DFT results

When orthorhombic CdSbAs [Pna21] (temperature: 900, bands: hse06, carriers: electrons, doping: 19) is calculated with AMSET without the carriers' screening of phonons (r²SCAN's bands fitted to HSE06's, with spin-orbit coupling), the 1/τ_POP (electrons, pure crystal, 900 K) is 75.5 per ps and the Seebeck coefficient calculated with AMSET at 900 K and an electron concentration of 10¹⁹ cm⁻³ is -451 μV/K.